First-principles data

Compound & Case & Method & Remark & ⁶⁹Ga isotropic hyperfine coupling [MHz] & Anisotropic part (A∥ − a_iso)/2 of the ⁶⁹Ga hyperfine interaction [MHz] \\
\hline
wurtzite gallium(III) nitride & lithium–indium complex (Li_{Ga}–In_{Ga}), charge 0, spin 1, about C1 symmetry, nucleus: Ga with 4 N at 1.92 to 1.94 Å, 1.94 Å from the atom with the most spin & DD-PBE0 on HSE06 geometries & the isotropic part lacks core polarization & -50.6 & 0.92 \\
monoclinic gallia & tin–magnesium complex (Sn_{Ga}–Mg_{Ga}), charge +1, spin 1/2, on the Ga site with 6 O at a mean 2.00 Å and the Ga site with 6 O at a mean 2.00 Å, about C1 symmetry, nucleus: Ga with 6 O at 1.93 to 2.09 Å, 2.09 Å from the atom with the most spin & DFT-HSE06 & the isotropic part lacks core polarization & -41.3 & -0.34 \\